Formula, Symmetry, Case, Theory, Result, experimental value
Al7BN8, Cm, at 300 K, r2SCAN meta-GGA, κ_lat (a axis) 51 W m⁻¹ K⁻¹; b-direction phonon thermal conductivity kph 48 W m⁻¹ K⁻¹; κ_lat (c axis) 47 W m⁻¹ K⁻¹, -
brookite titanium(IV) oxide, -, absolute temperature 300 K, r2SCAN meta-GGA, phonon thermal conductivity (κph) 5.5 W m⁻¹ K⁻¹; κ_lat without phonon-isotope scattering 5.5 W m⁻¹ K⁻¹; polycrystalline lattice thermal conductivity (100 nm grain size) 4.4 W m⁻¹ K⁻¹; lattice thermal diffusivity αL 1.9 mm²/s; constant-volume volumetric heat capacity ρc_v 2.86 MJ/(m³ K); heat-capacity-weighted mean anharmonic linewidth relative to frequency (%) 3.7, "TiO2 (phase not stated): thermal conductivity = 8.4 W/(m K) (300 K, not direction-resolved)"